Mg2Ag8In in Imm2, No. 44 was studied in DFT-r2SCAN, where its Ag 4d projected DOS at the Fermi level (states/eV per Ag atom) equals 0.037, its In 5s projected DOS at the Fermi level (states/eV per In atom) equals 0.089 and its In 5p projected DOS at the Fermi level (states/eV per In atom) equals 0.68.